We ran r2SCAN+rVV10 shifted to the HSE06 gap on C30H18O6 (space group P-1) and found that its refractive index in the long-wavelength limit is 1.88, its clamped-ion dielectric permittivity ε(∞) is 3.55, its refractive index at a wavelength of 589 nm is 1.99, its optical anisotropy Δn in the long-wavelength limit is 0.321, its birefringence at 589 nm is 0.450 and its Abbe number Vd is 7.9.

We ran r2SCAN shifted to the HSE06 gap on BaGaB4O8(OH)·H2O (space group C2/c) and found that its refractive index in the long-wavelength limit is 1.60, its clamped-ion dielectric permittivity ε(∞) is 2.55, its refractive index at a wavelength of 589 nm is 1.61, its optical anisotropy Δn in the long-wavelength limit is 0.053, its birefringence at 589 nm is 0.055 and its Abbe number Vd is 75.

We ran r2SCAN+rVV10 shifted to the HSE06 gap on Rb6AuI2Br3 (space group C2/m) and found that its refractive index in the long-wavelength limit is 1.73, its clamped-ion dielectric permittivity ε(∞) is 3.01, its refractive index at a wavelength of 589 nm is 1.79, its optical anisotropy Δn in the long-wavelength limit is 0.004, its birefringence at 589 nm is 0.008 and its Abbe number Vd is 18.

When Cl6CsSmSr (space group P-31c) is calculated with r2SCAN+rVV10 shifted to the HSE06 gap, the refractive index in the long-wavelength limit is 1.60, the clamped-ion dielectric permittivity ε(∞) is 2.57, the refractive index at a wavelength of 589 nm is 1.62, the optical anisotropy Δn in the long-wavelength limit is 0.010, the birefringence at 589 nm is 0.010 and the Abbe number Vd is 43.

We ran r2SCAN+rVV10 shifted to the HSE06 gap on C10H10Cl2N2O2 (space group P21) and found that its refractive index in the long-wavelength limit is 1.84, its clamped-ion dielectric permittivity ε(∞) is 3.38, its refractive index at a wavelength of 589 nm is 1.95, its optical anisotropy Δn in the long-wavelength limit is 0.360, its birefringence at 589 nm is 0.504 and its Abbe number Vd is 7.0.

We ran r2SCAN+rVV10 shifted to the HSE06 gap on C14H10Br2Cu2N4 (space group C2/c) and found that its refractive index in the long-wavelength limit is 2.06, its clamped-ion dielectric permittivity ε(∞) is 4.25, its refractive index at a wavelength of 589 nm is 1.77, its optical anisotropy Δn in the long-wavelength limit is 0.596, its birefringence at 589 nm is 0.731 and its absorption threshold for vertical transitions at α = 1 μm⁻¹ is 1.71 eV.

We ran r2SCAN shifted to the HSE06 gap on BiPdSbO6 (space group P312) and found that its refractive index in the long-wavelength limit is 2.51, its clamped-ion dielectric permittivity ε(∞) is 6.32, its refractive index at a wavelength of 589 nm is 2.79, its optical anisotropy Δn in the long-wavelength limit is 0.082, its birefringence at 589 nm is 0.055 and its absorption threshold for vertical transitions at α = 1 μm⁻¹ is 2.59 eV.

When Sc3O3N (space group P21/m) is calculated with r2SCAN shifted to the HSE06 gap, the refractive index in the long-wavelength limit is 2.25, the clamped-ion dielectric permittivity ε(∞) is 5.08, the refractive index at a wavelength of 589 nm is 2.34, the optical anisotropy Δn in the long-wavelength limit is 0.104, the birefringence at 589 nm is 0.143 and the absorption threshold for vertical transitions at α = 1 μm⁻¹ is 3.16 eV.

We ran r2SCAN+rVV10 shifted to the HSE06 gap on ErI2Br (space group C2/m) and found that its refractive index in the long-wavelength limit is 2.01, its clamped-ion dielectric permittivity ε(∞) is 4.03, its refractive index at a wavelength of 589 nm is 2.08, its optical anisotropy Δn in the long-wavelength limit is 0.070, its birefringence at 589 nm is 0.087 and its Abbe number Vd is 19.

When ClI4Na5 (space group I4/mmm) is calculated with r2SCAN+rVV10 shifted to the HSE06 gap, the refractive index in the long-wavelength limit is 1.80, the clamped-ion dielectric permittivity ε(∞) is 3.25, the refractive index at a wavelength of 589 nm is 1.85, the optical anisotropy Δn in the long-wavelength limit is 0.003, the birefringence at 589 nm is 0.003 and the Abbe number Vd is 27.

We ran r2SCAN+rVV10 shifted to the HSE06 gap on C22H4F8O2 (space group P-1) and found that its refractive index in the long-wavelength limit is 2.03, its clamped-ion dielectric permittivity ε(∞) is 4.11, its refractive index at a wavelength of 589 nm is 2.25, its optical anisotropy Δn in the long-wavelength limit is 0.928, its birefringence at 589 nm is 1.292 and its absorption threshold for vertical transitions at α = 1 μm⁻¹ is 2.73 eV.

When Ba2La2MgTi3O12 (space group P-3) is calculated with r2SCAN shifted to the HSE06 gap, the refractive index in the long-wavelength limit is 2.22, the clamped-ion dielectric permittivity ε(∞) is 4.91, the refractive index at a wavelength of 589 nm is 2.29, the optical anisotropy Δn in the long-wavelength limit is 0.014, the birefringence at 589 nm is 0.013 and the Abbe number Vd is 21.

When FrAgCl2 (space group Cmcm) is calculated with r2SCAN+rVV10 shifted to the HSE06 gap, the refractive index in the long-wavelength limit is 1.82, the clamped-ion dielectric permittivity ε(∞) is 3.31, the refractive index at a wavelength of 589 nm is 1.85, the optical anisotropy Δn in the long-wavelength limit is 0.010, the birefringence at 589 nm is 0.009 and the Abbe number Vd is 35.

When AsCdO4Rb (space group R-3) is calculated with r2SCAN shifted to the HSE06 gap, the refractive index in the long-wavelength limit is 1.68, the clamped-ion dielectric permittivity ε(∞) is 2.81, the refractive index at a wavelength of 589 nm is 1.70, the optical anisotropy Δn in the long-wavelength limit is 0.002, the birefringence at 589 nm is 0.003 and the Abbe number Vd is 40.

We ran r2SCAN+U shifted to the HSE06 gap on BaMnIrO6 (space group P312) and found that its refractive index in the long-wavelength limit is 2.38, its clamped-ion dielectric permittivity ε(∞) is 5.68, its refractive index at a wavelength of 589 nm is 2.60, its optical anisotropy Δn in the long-wavelength limit is 0.209, its birefringence at 589 nm is 0.402 and its absorption threshold for vertical transitions at α = 1 μm⁻¹ is 2.00 eV.

We ran r2SCAN+U shifted to the HSE06 gap on AcFeO6Te (space group P-31c) and found that its refractive index in the long-wavelength limit is 1.91, its clamped-ion dielectric permittivity ε(∞) is 3.67, its refractive index at a wavelength of 589 nm is 1.95, its optical anisotropy Δn in the long-wavelength limit is 0.047, its birefringence at 589 nm is 0.055 and its Abbe number Vd is 31.